Calculated properties

* C-type Y2O3, Zr_Y–F_O complex, charge -1, spin 1/2, on the Y site with 6 O at a mean 2.28 Å, about C1 symmetry, nucleus: Y with 6 O at 2.23 to 2.36 Å, 3.76 Å from the atom with the most spin: HSE06 (remark: hardly checked against measurements for such a metal; the orbital term is left out, and may be large; the isotropic part lacks core polarization) principal ⁸⁹Y hyperfine value (smallest in size) -14.8 MHz, principal ⁸⁹Y hyperfine value (middle in size) -15.7 MHz, principal ⁸⁹Y hyperfine value (largest in size) -22.7 MHz